Simulation summary

CsSmS<sub>2</sub> (cesium samarium sulfide) (P6<sub>3</sub>/mmc, no. 194) was studied in DFT (LDA), where its density of electronic states g(E) within roughly 0.4 eV on either side of the Fermi level equals 1.188 states/eV per atom, its spin polarization around the Fermi energy equals 83.68 % and its highest spin moment of any atom equals 5.611 μ_B.

Cl<sub>S</sub> in titanium(II) sulfide (P-6m2, no. 187) (1 out of 27) was studied in DFT-HSE06, where its density of electronic states g(E) within roughly 0.4 eV on either side of the Fermi level equals 0.162 states/eV per atom.

the Ti-Ag compound Ti<sub>2</sub>Ag<sub>3</sub> (I4/mmm, no. 139) was studied in PET-OMat-S (machine-learned potential), where its average volume per atom equals 17.5 A^3/atom.

Within DFT-r2SCAN, the Pd-Ni-Zn compound Pd<sub>2</sub>Ni<sub>2</sub>Zn<sub>3</sub> (R-3m, no. 166) is found to have a density of electronic states g(E) within roughly 0.2 eV on either side of the Fermi level of 0.488 states/eV per atom.

Within DFT-HSE06, ordered InP<sub>0.5</sub>As<sub>0.5</sub> (Cm, no. 8) is found to have a lattice parameter along the a axis of 14.07 Å, a lattice constant b of 4.246 Å, a cell parameter along the c axis of 7.352 Å, a density ρ of 5.151 g/cc, a mean NN distance of 2.578 Å and an interaxial angle β in the conventional cell of 100.1 deg.

Within rVV10, W<sub>2</sub>Mo<sub>3</sub>S<sub>9</sub>Se (Cm, no. 8) (remark: without LO-TO splitting) is found to have a maximum zone-center phonon frequency (no LO-TO splitting) of 428 cm-1.

Within DFT-r2SCAN, V<sub>In</sub><sup>×</sup> (next to 10 In and 2 Mg) in Mg-In compound MgIn<sub>7</sub> (Fm-3m, no. 225) (32 atoms/cell) is found to have an average outward movement of the atoms coordinating the defect site of -0.081 Å and a maximum host-atom displacement of 0.197 Å.

The (100) facet of Na<sub>2</sub>AgAsS<sub>4</sub> (I-4, no. 82) (t<sub>film</sub> = 3.5 Å) was studied in TASK, where its E<sub>vac</sub> − E<sub>VBM</sub> equals 6.26 eV.